Calculated properties

| compound | symmetry | functional | compression modulus [GPa] |
|---|---|---|---|
| LaCu3Ta2Tc2O12 | Pn-3 | r²SCAN+U | 200 |